At the LAK on r²SCAN geometries level, an In atom (with a share of the trapped electrons; neighbours O at 2.16, 2.26, 2.29 and 2.44 Å; nearest metal Ga at 2.71 Å; 1.89 Å from the defect) at an O vacancy (charge 0; the missing O was bonded to 1 In and 2 Ga; nearest metals Ga at 1.5 Å, In at 1.9 Å, Ga at 2.4 Å, Ga at 2.7 Å and Ga at 3.5 Å) in amorphous In-Ga-O with In:Ga = 3:1 (remark: such values missed their lab check, which had only other elements; a learned potential made the glass) shows a C_Q(¹¹⁵In) of -252 MHz and a η (EFG) of 0.81.
At the RPBE level, the asymmetric 53° grain boundary (12 -10 -2 3)/(-4 -6 10 13) in hcp Ru with interstitial O (MLIP stability rank 83/161 (rank 1 most stable), solute coverage 0.77 atoms/nm²) (remark: not checked against measurements) shows an energy of segregation from the most favorable bulk Ru site (negative for exothermic segregation) of -0.89 eV.
At the HISS level, S(C) in 4H-CSi (C_h site, net magnetic moment 1 μB when the charge is +1 and 0 μB when it is 0) (remark: from an extrapolated curve; such barriers missed their lab check, and real ones can be far lower) shows a ΔE_b for electron capture, q = +1 (classical, from potential energy curves along the configuration coordinate) of 0.00 eV.
At the a collision-limit estimate on ωB97M(2)//PBE0-D3(BJ) level, the gas-phase reaction HfCl3(Me-amd) → HfCl2(Me-amd) + Cl (Me-amd: N,N'-dimethylacetamidinato) (remark: not checked against measurements) shows an upper bound on log10(k∞/s⁻¹) at 200 °C of -39.2, an upper bound on log10(k∞/s⁻¹) at 300 °C of -29.5 and an upper bound on log10(k∞/s⁻¹) at 400 °C of -22.7.
At the LDA level, yttrium-doped ZrO₂ in the polar Pca2_1 phase, Y on 6.25% of cation sites with compensating V_O on 1.56% of O sites (one Zr₃₀Y₂O₆₃ quasi-random supercell as a single-domain (111) film, equibiaxial strain of +1%, Voigt axes set with 1 on the long axis and 3 on the polarization vector counted from the fluorite structure) (remark: not checked against measurements) shows a C44 of 77 GPa, a C55 of 71 GPa and a C66 of 106 GPa.
At the HISS level, an O vacancy in amorphous InGaZnO4 (cooled at 270 K/ps) (168-atom sample no. 2) (remark: a learned potential made the glass; not checked against measurements; corrected for the glass's own relaxation) shows an E_C − ε(+2/0) with each charge state at its lowest-energy site of 0.04 eV.
According to rev-vdW-DF2, atomic Si adsorbed on Si-terminated ZrSi2(021) (axes c < a < b) (remark: this method missed its lab check) has an energy of formation from SiH₄(g) and H₂(g) of -0.44 eV.
At the r²SCAN level, w-AlN (stress-free, single domain) shows an e33 of 1.46 C/m2, an e31 of -0.58 C/m2, an e15 of -0.30 C/m2 and a piezoelectric modulus e31,f of a laterally clamped film of -0.98 C/m2.
According to HSE06 on r²SCAN geometries, an O atom (bonded to 3 In and 1 Zn at 2.13 to 2.21 Å) in amorphous In-Zn oxide (In:Zn = 1:2) (defect-free, quenched sample 1) (remark: such values missed their lab check; a learned potential made the glass) has a ¹⁷O QCC (C_Q) of 2.63 MHz.
According to r²SCAN on r²SCAN+rVV10 geometries, a C atom (bonded to 2 F, and to 2 Si of the surface) of intact adsorbed CF2 on unpassivated silicon (100) in the p(2×2) tilted-dimer structure (surface coverage 0.85 nm⁻²) has a ground-state QTAIM charge of C of 0.11 e, a final-state partial charge on C from Bader analysis, including the charge of the core hole of -0.20 e and a core-hole-induced increase in the adsorbate's Bader electron count (overestimates CT) of 0.61.
At the transition-state theory on rev-vdW-DF2//r²SCAN+rVV10 level, the reaction Ru(chd)(CO)3 → RuC9H8O3(NH2)* (in which the surface's Si-N bond parts, with what it took from the surface in brackets; Ru(chd)(CO)3 = tricarbonyl(1,3-cyclohexadiene)ruthenium) at a full inhibitor layer of butanal (bound by butanal → C4H8O*; 0.9 per nm²) on a-Si₃N₄ surface bearing 4.3 NH₂ groups and 4.3 NH groups per nm² (cell footprint 1.16 nm², gas pressure set to 10 Pa) (remark: not checked against measurements; its edge-sharing tetrahedra may be unusually reactive; one patch of a glass that a learned potential made; the slab has a lower form; with estimated vibrations) shows a log10[k(250 °C)/s⁻¹] for the adsorbed precursor state reacting of -0.7.
At the r²SCAN level, Ti migration by the vacancy mechanism in Rh in Fm-3m (on Rh's site, paired with a vacancy of Rh) shows a Bader charge of Ti in the lowest-energy configuration of 1.55 e, a local magnetic moment on Ti in the most stable configuration of 0.0 μ_B, a ground-state relaxation volume of -3.7 Å3 and a shortest Ti–Rh interatomic distance in the most stable configuration of 2.67 Å.